Computed values

According to r2SCAN, Cu2GeInLa [P4/nmm] has a La 5d orbital occupancy per atom of 2.2, a DOS-weighted average of E − EF over occupied La 5d states of -2.27 eV, a La 4f orbital occupancy per atom of 0.2, a DOS-weighted average of E − EF over occupied La 4f states of -1.75 eV, a Cu 3d orbital occupancy per atom of 9.7 and a DOS-weighted average of E − EF over occupied Cu 3d states of -3.18 eV.

At the r2SCAN+rVV10 level, Cs2O3Sn2 [Pnma] shows an O 2p orbital occupancy per atom of 5.1 and a band center ε_2p − E_VBM of occupied O states of -2.60 eV.

At the r2SCAN level, CsSbO2 [C2/c] shows a Cs 5p orbital occupancy per atom of 5.9, a band center ε_5p − E_VBM of occupied Cs states of -7.95 eV, a Sb 5s orbital occupancy per atom of 1.4, a band center ε_5s − E_VBM of occupied Sb states of -6.66 eV, a Sb 5p orbital occupancy per atom of 1.7 and a band center ε_5p − E_VBM of occupied Sb states of -3.27 eV.

At the r2SCAN level, AlReSi [P4/nmm] shows a Re 5d orbital occupancy per atom of 6.4, a band center ε_5d − E_VBM of occupied Re states of -3.12 eV, an Al 3p orbital occupancy per atom of 2.2, a band center ε_3p − E_VBM of occupied Al states of -4.60 eV, a Si 3p orbital occupancy per atom of 2.7 and a band center ε_3p − E_VBM of occupied Si states of -5.16 eV.

According to r2SCAN, La2Cu4AuSi3 [P-4m2] has a La 5d orbital occupancy per atom of 2.3, a DOS-weighted average of E − EF over occupied La 5d states of -2.77 eV, a La 4f orbital occupancy per atom of 0.2, a DOS-weighted average of E − EF over occupied La 4f states of -2.05 eV, a Cu 3d orbital occupancy per atom of 9.7 and a DOS-weighted average of E − EF over occupied Cu 3d states of -3.42 eV.

According to r2SCAN, Al2Cu3FeHf2 [P3m1] has an Al 3p orbital occupancy per atom of 2.6 and a DOS-weighted average of E − EF over occupied Al 3p states of -3.04 eV.

According to r2SCAN+rVV10, CsCuSbSe3 [P2_1/m] has a Cs 5p orbital occupancy per atom of 6.0, a DOS-weighted average of E − EF over occupied Cs 5p states of -8.78 eV, a Cu 3d orbital occupancy per atom of 9.7, a DOS-weighted average of E − EF over occupied Cu 3d states of -2.34 eV, a Sb 5s orbital occupancy per atom of 1.8 and a DOS-weighted average of E − EF over occupied Sb 5s states of -8.58 eV.

At the r2SCAN level, Au8ScZn4 [I4/mmm] shows a Sc 3d orbital occupancy per atom of 1.8, a DOS-weighted average of E − EF over occupied Sc 3d states of -2.59 eV, an Au 5d orbital occupancy per atom of 9.8, a DOS-weighted average of E − EF over occupied Au 5d states of -4.82 eV, a Zn 3d orbital occupancy per atom of 10 and a DOS-weighted average of E − EF over occupied Zn 3d states of -7.84 eV.

According to r2SCAN+rVV10, CsRbPtS2 [Imm2] has a S 3p orbital occupancy per atom of 4.9 and a band center ε_3p − E_VBM of occupied S states of -3.02 eV.

According to r2SCAN, Nd3O12Sb5 [I-43m] has an O 2p orbital occupancy per atom of 5.0 and a band center ε_2p − E_VBM of occupied O states of -2.70 eV.

At the r2SCAN level, AgO4Sr3 [P4/mmm] shows an Ag 4d orbital occupancy per atom of 9.6, a DOS-weighted average of E − EF over occupied Ag 4d states of -3.23 eV, an O 2p orbital occupancy per atom of 5.2 and a DOS-weighted average of E − EF over occupied O 2p states of -1.75 eV.

According to r2SCAN+rVV10, FeSe2V [P2_1/c] has a Fe 3d orbital occupancy per atom of 6.6, a band center ε_3d − E_VBM of occupied Fe states of -3.24 eV, a V 3d orbital occupancy per atom of 3.9, a band center ε_3d − E_VBM of occupied V states of -2.04 eV, a Se 4p orbital occupancy per atom of 4.6 and a band center ε_4p − E_VBM of occupied Se states of -3.74 eV.

According to r2SCAN, Al3HfRh4 [R-3m] has a Hf 5d orbital occupancy per atom of 2.9, a DOS-weighted average of E − EF over occupied Hf 5d states of -3.98 eV, a Rh 4d orbital occupancy per atom of 8.4, a DOS-weighted average of E − EF over occupied Rh 4d states of -3.56 eV, an Al 3p orbital occupancy per atom of 2.1 and a DOS-weighted average of E − EF over occupied Al 3p states of -4.47 eV.

According to r2SCAN, LaRuY [P-62m] has a La 5d orbital occupancy per atom of 2.1, a DOS-weighted average of E − EF over occupied La 5d states of -1.95 eV, a La 4f orbital occupancy per atom of 0.2, a DOS-weighted average of E − EF over occupied La 4f states of -1.49 eV, an Y 4d orbital occupancy per atom of 1.9 and a DOS-weighted average of E − EF over occupied Y 4d states of -1.89 eV.

At the r2SCAN level, AgF5Sc [Immm] shows an Ag 4d orbital occupancy per atom of 9.3, a band center ε_4d − E_VBM of occupied Ag states of -2.19 eV, a Sc 3d orbital occupancy per atom of 1.0, a band center ε_3d − E_VBM of occupied Sc states of -3.55 eV, a F 2p orbital occupancy per atom of 5.6 and a band center ε_2p − E_VBM of occupied F states of -2.82 eV.

At the r2SCAN level, RuTeSe [Fdd2] shows a Se 4p orbital occupancy per atom of 4.2 and a band center ε_4p − E_VBM of occupied Se states of -3.97 eV.

According to r2SCAN, Pt4Ru [R-3m] has a Ru 4d orbital occupancy per atom of 7.1, a DOS-weighted average of E − EF over occupied Ru 4d states of -3.08 eV, a Pt 5d orbital occupancy per atom of 8.9 and a DOS-weighted average of E − EF over occupied Pt 5d states of -3.64 eV.

At the r2SCAN level, Mg2NiPt [Fm-3m] shows a Ni 3d orbital occupancy per atom of 9.0, a DOS-weighted average of E − EF over occupied Ni 3d states of -1.78 eV, a Pt 5d orbital occupancy per atom of 9.4 and a DOS-weighted average of E − EF over occupied Pt 5d states of -3.64 eV.

According to r2SCAN+rVV10, AgNaSe3Te [P2_1/m] has an Ag 4d orbital occupancy per atom of 9.9, a band center ε_4d − E_VBM of occupied Ag states of -3.47 eV, a Te 5s orbital occupancy per atom of 2.0, a band center ε_5s − E_VBM of occupied Te states of -11.58 eV, a Te 5p orbital occupancy per atom of 3.2 and a Se 4p orbital occupancy per atom of 4.7.

According to r2SCAN+rVV10, C8H4Cl2N2 [C2/c] has a Cl 3p orbital occupancy per atom of 5.0 and a band center ε_3p − E_VBM of occupied Cl states of -3.18 eV.

According to r2SCAN, TiRuPtGa [I-4m2] has a Ti 3d orbital occupancy per atom of 2.8, a DOS-weighted average of E − EF over occupied Ti 3d states of -2.76 eV, a Ru 4d orbital occupancy per atom of 7.5, a DOS-weighted average of E − EF over occupied Ru 4d states of -2.41 eV, a Pt 5d orbital occupancy per atom of 8.9 and a DOS-weighted average of E − EF over occupied Pt 5d states of -4.41 eV.

According to r2SCAN, C5Nb4Ta [Immm] has a Ta 5d orbital occupancy per atom of 3.6, a Nb 4d orbital occupancy per atom of 3.9, a C 2p orbital occupancy per atom of 3.3 and a DOS-weighted average of E − EF over occupied C 2p states of -4.63 eV.

At the r2SCAN level, Hg2In2Sr [I4/mmm] shows a Hg 5d orbital occupancy per atom of 9.9, a DOS-weighted average of E − EF over occupied Hg 5d states of -7.80 eV, an In 5s orbital occupancy per atom of 1.4, a DOS-weighted average of E − EF over occupied In 5s states of -5.35 eV, an In 5p orbital occupancy per atom of 2.6 and a DOS-weighted average of E − EF over occupied In 5p states of -2.90 eV.

According to r2SCAN, GaZnZr [Pnma] has a Ga 4p orbital occupancy per atom of 2.9 and a DOS-weighted average of E − EF over occupied Ga 4p states of -2.87 eV.

At the r2SCAN+U level, F7K3Ni2 [I4/mmm] shows a K 3p orbital occupancy per atom of 6.0, a band center ε_3p − E_VBM of occupied K states of -10.53 eV, a Ni 3d orbital occupancy per atom of 8.2, a band center ε_3d − E_VBM of occupied Ni states of -1.41 eV, a F 2p orbital occupancy per atom of 5.8 and a band center ε_2p − E_VBM of occupied F states of -2.35 eV.

At the r2SCAN level, BSbSc3 [Pm-3m] shows a Sc 3d orbital occupancy per atom of 1.9, a DOS-weighted average of E − EF over occupied Sc 3d states of -2.17 eV, a B 2p orbital occupancy per atom of 2.8, a DOS-weighted average of E − EF over occupied B 2p states of -2.00 eV, a Sb 5s orbital occupancy per atom of 1.6 and a DOS-weighted average of E − EF over occupied Sb 5s states of -10.25 eV.

At the r2SCAN level, Al5Au3Sc2 [Cmc2_1] shows a Sc 3d orbital occupancy per atom of 1.9, a DOS-weighted average of E − EF over occupied Sc 3d states of -1.97 eV, an Au 5d orbital occupancy per atom of 9.5, a DOS-weighted average of E − EF over occupied Au 5d states of -6.06 eV, an Al 3p orbital occupancy per atom of 2.4 and a DOS-weighted average of E − EF over occupied Al 3p states of -3.59 eV.

According to r2SCAN+rVV10, Cl10ORu2Tl4 [I4/mmm] has a Tl 6s orbital occupancy per atom of 2.0, a band center ε_6s − E_VBM of occupied Tl states of -3.70 eV, a Tl 6p orbital occupancy per atom of 0.5, a band center ε_6p − E_VBM of occupied Tl states of -3.29 eV, a Ru 4d orbital occupancy per atom of 6.2 and a band center ε_4d − E_VBM of occupied Ru states of -3.55 eV.

At the r2SCAN level, Ba13Bi11O36 [P-1] shows an O 2p orbital occupancy per atom of 5.1 and a DOS-weighted average of E − EF over occupied O 2p states of -2.69 eV.

According to r2SCAN, In2Mg4NiPt [P-6m2] has an In 5p orbital occupancy per atom of 3.0 and a DOS-weighted average of E − EF over occupied In 5p states of -2.77 eV.

At the r2SCAN level, NOTe2Y3 [Pnma] shows a Te 5s orbital occupancy per atom of 1.7, a band center ε_5s − E_VBM of occupied Te states of -10.58 eV, a Te 5p orbital occupancy per atom of 4.7 and a band center ε_5p − E_VBM of occupied Te states of -2.10 eV.

According to r2SCAN, Cr5Ir [Cmmm] has a Cr 3d orbital occupancy per atom of 5.0, a DOS-weighted average of E − EF over occupied Cr 3d states of -2.46 eV, an Ir 5d orbital occupancy per atom of 8.0 and a DOS-weighted average of E − EF over occupied Ir 5d states of -3.55 eV.